Crystal & System & Method & Remark & Result \\
\hline
fluorinated α-Al2O3(0001), with 5.1 terminal F and 5.1 bridging F per nm² & etch step *AlF2 + *O + HF(g) + HF(g) → *AlF2-F + *O-H + HF(g) (HF splitting its H-F bond over AlF2 and O, with a second HF as the proton's relay), 1.37 nm² cell & r2SCAN+rVV10 & not checked against measurements; a barrierless path may exist; a higher saddle may lie on the way; the molecule first splits at other atoms; the product isn't quite the equation's; the saddle covers only a later part of the step; the saddle covers only part of the step & reverse barrier from an intermediate 0.28 eV \\
hydroxylated tetragonal SrTiO3(001), SrO-ended, with 3.3 OH that bridge two Sr and 3.3 lattice OH per nm² & etch step *Ti + *OH + HF(g) + NH3(g) → *Ti-F + H2O(g) + NH3(g) (HF turning OH into H2O, with NH3 as the proton's relay, with its F going to Ti), 1.21 nm² cell & RPBE//r2SCAN+rVV10 & not checked against measurements; a higher saddle may lie on the way; the saddle covers only a later part of the step; the saddle covers only part of the step; the surface is metastable, as it has a lower form & backward barrier from the adsorbed product state 0.11 eV \\
H-covered AlN(0001)-2×2 with N adatoms & reaction Ga(C2H5)3(g) + H* → Ga(C2H5)2* + C2H6(g) (exchange with a surface group; the molecule's C atom bonds to the surface group's H atom, and the rest of the molecule stays on the surface) at a surface N adatom, 1.00 nm² cell & RPBE//r2SCAN+rVV10 & not checked against measurements; a higher saddle may lie on the way; a lower path may exist; the saddle covers only a later part of the step; the saddle covers only part of the step & backward barrier from the adsorbed products 0.96 eV \\
bare α-quartz SiO2(0001), closed by siloxane bridges & reaction SiMe3(NMe2) → SiMe3* + NMe2* (dissociative adsorption), 1.44 nm² cell & HSE06-D3(BJ)//r2SCAN+rVV10 & r2SCAN+rVV10 missed its lab check on barriers; another bond may react more easily; may be largely strain & reverse barrier 0.11 eV \\
As dangling bond (backed by three Ga) near the interface of HfO2 on GaAs(110) & 1.2 Å into the GaAs from interface 2, the lower (110) face of GaAs against HfO2, total charge 0, reaction: As• + H2O → As-OH + H & r2SCAN+rVV10 & one path at one site in one model; the released atom ends up bonded, not free; an end point may not be fully relaxed; the end is hardly a minimum; the climb out of an intermediate well exceeds this barrier; more than one step, with one saddle converged; not checked against measurements & reverse barrier 0.00 eV \\
a regular Si-Si bond near the interface of SiO2 on Si(001) (model 2) & 1.9 Å into the Si from interface 1, total charge 0, reaction: Si-Si + HF → Si-F + H-Si & r2SCAN+rVV10 & one path at one site in one model; an end point may not be fully relaxed; not checked against measurements & reverse barrier 2.35 eV \\
O vacancy near an interface of the HfO2/SiO2/Si(110) stack & 0.5 Å into the amorphous SiO2 from interface 1, the upper (110) face of Si against SiO2, total charge +1, reaction: among the atoms of Si-H-Si, a step that breaks Si-H and forms Si-Si and O-H & HISS & one path at one site in one model; a more direct path may be much lower; more than one step, with one saddle converged; the products have a lower arrangement; not checked against measurements & reverse barrier 1.38 eV \\
hydroxylated hexagonal La2O3(0001), with 10.0 OH per nm² & reaction O-H* + AlMe3 → O-AlMe2* + CH4 (first ligand exchange), 1.20 nm² cell & r2SCAN+rVV10 & this method missed its lab check on barriers; other bonds change too & backward barrier from the adsorbed products 1.92 eV \\
hydroxyl-covered β-Ga2O3(010) surface bearing 5.8 terminal and 5.8 bridging OH groups nm⁻² & reaction O-H* + ZnCl2 → O-ZnCl* + HCl (first ligand exchange), 1.37 nm² cell & HSE06-D3(BJ)//r2SCAN+rVV10 & r2SCAN+rVV10 missed its lab check on barriers; a higher saddle may lie on the way; a lower path may exist; the saddle covers only a later part of the step; the saddle covers only part of the step & backward barrier from the adsorbed products 0.68 eV \\
clean GaAs(001)-c(4×4)β & reaction Sb(CH3)3(g) → Sb(CH3)2* + CH3* (dissociative adsorption) at the two atoms of one dimer (bare As and bare As), the dimer is the middle one of its block, 1.28 nm² cell & RPBE//r2SCAN+rVV10 & r2SCAN+rVV10 missed its lab check on barriers; one fragment hasn't reached its own site; other bonds change too & reverse barrier 1.12 eV \\
Si(110), with one H on each top Si atom & etch step (*Si)(*SiH)2Si• + IF5(g) → (*Si)(*SiH)2SiF + IF4(g) (the dangling bond taking F from IF5), 1.25 nm² cell & RPBE//r2SCAN+rVV10 & r2SCAN+rVV10 missed its lab check on barriers; a state is metallic, and so sensitive to the k-mesh; semilocal DFT tends to lower or remove radicals' barriers & backward barrier from the surface-bound products 2.21 eV; largest forward energy span between any two states of the reaction profile, including desorption 0.23 eV \\
adsorbate-free TiN(100) & reaction MgCp2 → Mg(C5H5)* + C5H5* (dissociative adsorption), 1.16 nm² cell & r2SCAN+rVV10 & this method missed its lab check on barriers; a higher saddle may lie on the way; a lower path may exist; a structure isn't fully relaxed; the saddle covers only a later part of the step; the saddle covers only part of the step; the saddle may be that of another motion & reverse barrier 0.45 eV \\
fluorinated monoclinic ZrO2(-111), with 18.0 F per nm² & etch step HCl(g) → Cl (on 1 Zr) + H (on 1 O), with the surface's Zr-F, Zr-F and Zr-F formed, and F-Zr, Zr-F and Zr-F parted (HCl splitting its H-Cl bond, starting over Zr and O), 1.33 nm² cell & HSE06-D3(BJ)//r2SCAN+rVV10 & not checked against measurements; a higher saddle may lie on the way; the saddle covers only a later part of the step; the saddle covers only part of the step; the surface is metastable, as it has a lower form & reverse barrier 0.10 eV \\
RuAl(110) with 4.0 F per nm² on its terrace & etch step *RuF3 + *F → RuF4(g) (the Ru is an adatom, and takes F from the terrace), 1.00 nm² cell & r2SCAN+rVV10 & not checked against measurements; its electronic state is in doubt; r2SCAN+rVV10's magnetism here may be an artefact & reverse barrier from an intermediate 0.21 eV \\
otherwise adsorbate-free GaN(11-20) surface & reaction NH3(g) + H* → NH2* + H2(g) (exchange with a surface group; the molecule's H atom bonds to the surface group's H atom, and the rest of the molecule stays on the surface) at a surface Ga atom, 1.14 nm² cell & r2SCAN+rVV10 & not checked against measurements; a higher saddle may lie on the way; the barrier may be largely the molecule's release from another site; the saddle covers only a later part of the step; the saddle covers only part of the step & backward barrier from the adsorbed products 0.04 eV \\
near-interfacial nitrogen vacancy in the Al2SiO5/GaN(0001) system & 4.1 Å into the GaN from interface 1, the Ga face, (0001), of GaN against Al2SiO5, total charge +1, reaction: the N vacancy + H2 → 2 H on its cations & DFT-r2SCAN & one path at one site in one model; the H2 is bound to the site; more than one step, with one saddle converged; not checked against measurements & reverse barrier 1.81 eV \\
amorphous HfO2 with 6.7 F per nm² & etch step *HfF4 + HF(g) → *HfF4-F + H (on 1 O), where F is shared with Hf (HF splitting its H-F bond), at a site where one Hf atom starts bonded to O at 1.96, O at 2.03, O at 2.03, F at 2.16, F at 2.18, F at 2.25, F at 2.43 Å, 1.19 nm² cell & RPBE//r2SCAN+rVV10 & not checked against measurements; a barrierless path may exist; a higher saddle may lie on the way; one patch of a glass that a learned potential made; one site of one small amorphous model; other bonds change too; the product isn't quite the equation's; the saddle covers only a later part of the step; the saddle covers only part of the step; the surface is metastable, as it has a lower form & reverse barrier 0.00 eV \\
hydroxylated TiO2 (anatase) (001), 4.7 terminal OH/nm^2 & reaction O-H* + Sn(NMe2)4 → O-Sn(NMe2)3* + HNMe2 (first ligand exchange), 1.28 nm² cell & RPBE//r2SCAN+rVV10 & r2SCAN+rVV10 missed its lab check on barriers; a barrierless path may exist; a higher saddle may lie on the way; other bonds change too; the saddle covers only a later part of the step; the saddle covers only part of the step & backward barrier from the adsorbed products 0.08 eV \\
SiO2 on Si0.5Ge0.5(001) coherently strained to Si & Si dangling bond (backed by two Si and one Ge, a model of the Pb1 centre) near the interface, 1.0 Å into the Si0.5Ge0.5 from interface 1, total charge -1, reaction: Si-H → bare Si + H in a nearby bond & DFT-HSE06 & one path at one site in one model; the bonds that change differ from those named; this method missed its lab check & reverse barrier 0.31 eV \\
H-terminated Ge(110) (one H per surface Ge atom) & etch step (*Ge)(*GeH)Ge(OH)2 + H2O(g) + H2O(g) → (*Ge)Ge(OH)3 + *GeH2 + H2O(g) (H2O breaking the Ge-Ge chain bond, with a second H2O as the proton's relay; once the site has reacted with 1 H2O), 1.36 nm² cell & HSE06-D3(BJ)//r2SCAN+rVV10 with a ωB97M-V cluster correction & r2SCAN+rVV10 missed its lab check on barriers; a higher saddle may lie on the way; the saddle covers only a later part of the step; the saddle covers only part of the step & backward barrier from the surface-bound products 0.98 eV \\